Computed values

compound, case, theory, remark, "segregation energy at the most stable site, relative to the most stable site in bulk Ru (negative = bound) [eV]"
Ti at the (11-23)[1-100] symmetric tilt grain boundary in hcp Ru, 1.21 solute atoms per nm², RPBE, the same calculation in r2SCAN missed its lab check, -0.79